Calculated properties

With r2SCAN, we obtain for Mg<sub>6</sub>Pd<sub>8</sub>BiAs (P2/m) an atomic volume of 16.3 Å^3/atom.
With PBEsol, we obtain for Sc6GeTe3Se2 (C2/m) an atomic volume of 22.1 Å^3/atom.
Calculations on Y<sub>3</sub>C<sub>2</sub> (R-3m) (+0.8% (11-20) biaxial strain) with r2SCAN yield an atomic volume of 21.8 Å^3/atom.
Calculations on NaBaCdSb (P4/nmm) with PBEsol yield an atomic volume of 31.3 Å^3/atom.